Calculated properties

Crystal  Space group  Theory  Result
ZnRu<sub>2</sub>LiP<sub>2</sub>  P4mm, tetragonal  LDA  reflectivity at 58.4 nm (TDDFT) 14.4 %; reflectivity at 30.4 nm (TDDFT) 0.43 %; TD-DFT optical penetration depth δ<sub>p</sub> at λ = 58.4 nm 11.6 nm; TD-DFT optical penetration depth δ<sub>p</sub> at λ = 30.4 nm 32.7 nm
TlBi  Pm-3m  r²SCAN  mass density 11.13 g/cm³; formation energy with respect to competing phases 145 meV per atom; cohesive energy 2.06 eV per atom; DOS at the Fermi level 0.58 per eV per atom